compound; space group; case; method; remark; result
La3GeS2; P-3m1; Bi substituting for Ge, 1 in 4; r2SCAN+SOC; -; near-Fermi-level density of states (DOS, window half-width ≈ 0.4 eV) 0.422 states/eV per atom
hexagonal MoTiSSe3; P-6m2, #187; substitutional antimony impurity at the titanium site, on 1 of 6 sublattice sites; GFN1-xTB (tight binding); doubtful: it relaxed to a cell whose proportions differ from the given one's by over 8%; near-Fermi-level density of states (DOS, window half-width ≈ 0.4 eV) 0.598 states/eV per atom
triclinic Ti3Hf5C8; P1, #1; neutral titanium vacancy defect (site 1 of 3), periodic cell with 48 atoms; HISS; -; near-Fermi-level density of states (DOS, window half-width ≈ 0.4 eV) 0.162 states/eV per atom
rock-salt ScS; Fm-3m; As substituting for Sc, 1 in 16; TASK; -; near-Fermi-level density of states (DOS, window half-width ≈ 0.4 eV) 0.613 states/eV per atom
HfCo3Al2; P-3m1; neutral Co vacancy (next to 4 Al and 4 Hf), 36-atom cell; DFT-HSE06; -; "near-Fermi-level density of states (DOS, window half-width ≈ 0.4 eV) 0.415 states/eV per atom; spin polarisation near the Fermi level -15.28 %; net magnetic moment of the simulation cell (spin only) 12.38 Bohr magnetons; maximum local spin moment 1.335 Bohr magnetons"
tetragonal Ni7Pt2Fe3; P4/mmm, #123; -; DFT-PBEsol; -; "near-Fermi-level density of states (DOS, window half-width ≈ 0.4 eV) 0.914 states/eV per atom; spin polarisation near the Fermi level -54.95 %; maximum local spin moment 3.010 Bohr magnetons"
cubic Sc6Mg2C; Fm-3m, #225; -; HSEsol; -; near-Fermi-level density of states (DOS, window half-width ≈ 0.4 eV) 0.686 states/eV per atom
monoclinic Ti2WSiC4; Pm, #6; -; r2SCAN+D3(BJ)-ATM; -; near-Fermi-level density of states (DOS, window half-width ≈ 0.4 eV) 0.317 states/eV per atom
tetragonal Sn3FeCa; I4mm, #107; neutral tin vacancy defect (2-fold site), periodic cell with 25 atoms; DFT-r2SCAN; -; "near-Fermi-level density of states (DOS, window half-width ≈ 0.4 eV) 0.543 states/eV per atom; spin polarisation near the Fermi level -33.58 %; net magnetic moment of the simulation cell (spin only) 12.17 Bohr magnetons; maximum local spin moment 2.822 Bohr magnetons"
trigonal NbTiZr4N6; P3m1, #156; -; BEEF-vdW; -; near-Fermi-level density of states (DOS, window half-width ≈ 0.4 eV) 0.393 states/eV per atom
PtCu3; Pm-3m; Er substituting for Pt, 1 in 8; DFT-PBEsol; doubtful; "near-Fermi-level density of states (DOS, window half-width ≈ 0.4 eV) 0.562 states/eV per atom; spin polarisation near the Fermi level -31.38 %"
NiAs-type SnIr; -; -; DFT-HSE06; -; near-Fermi-level density of states (DOS, window half-width ≈ 0.4 eV) 0.306 states/eV per atom
rhombohedral MnIn3Mg2S8; R-3m, #166; substitutional calcium impurity at the magnesium site, on 1 of 4 sublattice sites; DFT-PBEsol; -; "near-Fermi-level density of states (DOS, window half-width ≈ 0.4 eV) 0.220 states/eV per atom; spin polarisation near the Fermi level 17.37 %; net magnetic moment of the simulation cell (spin only) 7.995 Bohr magnetons; maximum local spin moment 4.030 Bohr magnetons"
monoclinic Mo2Ge3; C2/m, #12; neutral germanium self-interstitial, periodic cell with 30 atoms; r2SCAN+D3(BJ); -; near-Fermi-level density of states (DOS, window half-width ≈ 0.4 eV) 0.513 states/eV per atom
cubic SnZnCu4; F-43m, #216; substitutional arsenic impurity at the tin site, on 1 of 4 sublattice sites; DFT-HSE06; -; near-Fermi-level density of states (DOS, window half-width ≈ 0.4 eV) 0.190 states/eV per atom
orthorhombic Au2PdMg8; Immm, #71; -; DFT (LDA); -; near-Fermi-level density of states (DOS, window half-width ≈ 0.4 eV) 0.342 states/eV per atom